[Ga(C8H4O4)(H2O)4]⁺ dissolved in water, octahedral, singlet, ligand bound by 2 carboxyl O; ligand, in any protonation state: phthalate by B3LYP-D4/C-PCM with no outer waters → gallium–carboxyl oxygen bond length 1.914 Å, shortest Ga–OH2 bond length 2.032 Å, greatest gallium–oxygen bond length to an aqua ligand 2.041 Å